Simulation summary

orthorhombic CrMnAs$_2$ (space group No. 26)
functional: SCAN
remark: doubtful: it includes the strain energy of another functional's geometry
formation enthalpy: -0.30 eV/atom

monoclinic ScGaAlN$_3$ (space group No. 9)
functional: vdW-DF2
formation enthalpy: -1.46 eV/atom

ZrO2 (space group Pca21)
functional: DFT (LDA)
remark: doubtful: it includes the strain energy of another functional's geometry
formation enthalpy: -3.88 eV/atom
measured: ZrO2 (monoclinic, P21/c): formation enthalpy = -262.3 kcal/mol (298 K)

hexagonal TiGeC$_2$ (space group No. 186)
functional: PET-MAD-S 1.6 (machine-learned potential)
formation enthalpy: 0.06 eV/atom

tetragonal MnCoAl$_2$ (space group No. 123)
functional: PET-OMat-S (machine-learned potential)
formation enthalpy: -0.41 eV/atom

hexagonal Eu$_2$Co$_3$Ni$_9$As$_7$ (space group No. 174)
functional: PBE+U
formation enthalpy: -0.43 eV/atom

tetragonal Ba$_2$HfTaO$_6$ (space group No. 123)
functional: LAK
remark: doubtful: it includes the strain energy of another functional's geometry
formation enthalpy: -3.46 eV/atom

tetragonal Cd$_7$Sn (space group No. 123)
functional: SCAN
remark: doubtful: it includes the strain energy of another functional's geometry
formation enthalpy: 0.06 eV/atom

tetragonal Sr$_3$HfVO$_7$ (space group No. 107)
functional: DFT (r2SCAN)
remark: doubtful: it includes the strain energy of another functional's geometry
formation enthalpy: -3.31 eV/atom

TiSi2O6 (space group C222)
functional: SCAN
remark: doubtful: it includes the strain energy of another functional's geometry
formation enthalpy: -3.13 eV/atom

hexagonal Mg$_2$Bi (space group No. 187)
functional: DFT-PBE
formation enthalpy: -0.01 eV/atom

monoclinic In$_6$As$_5$Sb (space group No. 6)
functional: DFT-PBE
formation enthalpy: -0.21 eV/atom